Calculated properties

crystal	case	theory	minimum WBI(Hf–O_phosphoryl, ligand)	max Hf–O(phosphoryl, ligand) WBI	lowest Hf–H2O bond order (Wiberg)	maximum Hf–OH₂ Wiberg bond index
[Hf(H₂PO₄)₂(H₂O)₆]2+ cation in aqueous media	dodecahedral, singlet, ligand bound by 2 phosphoryl O, protonated at phosphoryl O ×4; ligand, in any protonation state: phosphate	ωB97M-V/SMD//B3LYP-D4 with no outer waters	0.63	0.66	0.34	0.40